Calculated properties

Q: What does DFT (r2SCAN) give for the Sc-Ag-Au-Ga compound Sc₄AgAuGa₂ (space group R3̄m, rhombohedral)?
A: The unscreened plasma energy of free electrons is 3.53 eV, the lowest plasmon is 13.08 eV, the sunlight absorbed by an opaque piece is 50 %, the daylight through a 10 nm film is 31 %, the width of hyperbolic range is 0.00 eV and the mean interband ε2 from 800 to 2500 nm is 22.

Task: estimate the DFT (r2SCAN) result for KNa7Pb2O7 (space group P21/c).
Answer: formation energy -1.43 eV/atom

Task: estimate the r2SCAN+U result for ZnMnSn₂O₆ (zinc manganese tin oxide) (space group R3, rhombohedral).
Answer: electron density of states mass 0.26 m_e, effective density of conduction states at 300 K 3.2e+18 per cm³, distance to the next conduction band of its spin 3.00 eV, hole mass 8.6 m_e, hole density of states mass 8.6 m_e and effective density of valence states at 300 K 6.3e+20 per cm³

Task: estimate the DFT (r2SCAN) result for the Hf-Ir-Pt-Cu compound HfIrPtCu (space group Pmmm, orthorhombic).
Answer: states at Fermi level with spin-orbit coupling 0.18 per eV per atom and cohesive energy with spin-orbit coupling 6.15 eV/atom

Q: What does DFT (r2SCAN) give for Ca₃SiO₅ (space group P6₃mc, hexagonal)?
A: The electron mass (in the ab plane) is 0.52 m_e and the electron mass (along c) is 0.48 m_e.

Task: estimate the r2SCAN+rVV10 result for ScIn₂Br₅ (scandium indium bromide) (space group C2/c, monoclinic).
Answer: quadrupole coupling size (In) 71.1 MHz and highest NQR line (In) 11.0 MHz

Task: estimate the DFT (r2SCAN) result for Sc5Cu2Te (space group I4/mcm).
Answer: formation energy -0.49 eV/atom

Q: What does DFT (r2SCAN) give for ordered AuIn₀.₅Ga₀.₅ (space group P2₁/m, monoclinic)?
A: The mean Bader charge (Au) is -0.73 e, the mean Bader charge (In) is 0.76 e and the mean Bader charge (Ga) is 0.69 e.

Q: What does r2SCAN+rVV10 give for Sr2CaBi2 (space group P-3m1)?
A: The energy above hull is 64 meV/atom, the cohesive energy is 3.28 eV/atom, the density is 5.51 g/cm³ and the formation energy with spin-orbit coupling is -1.018 eV/atom.

Q: What does r2SCAN+U give for Sr₅Fe₄MoO₁₅ (strontium iron molybdenum oxide) (space group C2/m, monoclinic)?
A: The electrons per atom (filled shells, Fe 3d) is 5.6, the band centre from the valence band top (filled shells, Fe 3d) is -5.74 eV, the electrons per atom (filled shells, Mo 4d) is 3.3, the band centre from the valence band top (filled shells, Mo 4d) is -5.22 eV, the electrons per atom (filled shells, O 2p) is 5.1 and the band centre from the valence band top (filled shells, O 2p) is -2.73 eV.

Q: What does DFT (r2SCAN) give for La₃MnAlS₇ (lanthanum manganese aluminum sulfide) (space group P6₃, hexagonal)?
A: The electron density of states mass is 9.2 m_e, the effective density of conduction states at 300 K is 7e+20 per cm³, the distance to the next conduction band of its spin is 0.00 eV, the hole mass is 5.2 m_e, the hole density of states mass is 7.4 m_e and the effective density of valence states at 300 K is 5e+20 per cm³.

Task: estimate the DFT (r2SCAN) result for Ca₆MnN₅ (calcium manganese nitride) (space group P6₃/mcm, hexagonal).
Answer: elastic constant (C11) 152 GPa, elastic constant (C12) 61.4 GPa, elastic constant (C13) 40.2 GPa, elastic constant (C33) 166 GPa and elastic constant (C44) 31.4 GPa

Q: What does r2SCAN+rVV10 give for C₁₂H₁₉NO₆ (space group P2₁, monoclinic)?
A: The formation energy is -0.35 eV/atom.

Q: What does DFT (r2SCAN) give for the Tb-Ga compound Tb₅Ga₃ (space group I4/mcm, tetragonal)?
A: The mean Bader charge (Tb) is 1.18 e and the mean Bader charge (Ga) is -1.97 e.

Task: estimate the DFT (r2SCAN) result for KTl(CN)4 (space group I41/a).
Answer: electrons per atom (filled shells, K 3p) 6.0, band centre from the valence band top (filled shells, K 3p) -9.97 eV, electrons per atom (filled shells, Tl 6s) 0.9, band centre from the valence band top (filled shells, Tl 6s) -6.53 eV, electrons per atom (filled shells, Tl 6p) 1.5 and band centre from the valence band top (filled shells, Tl 6p) -1.94 eV

Q: What does DFT (r2SCAN) give for the Ti-Co-Zn compound Ti₃Co₂Zn (space group P4/mmm, tetragonal)?
A: The bulk modulus is 146 GPa.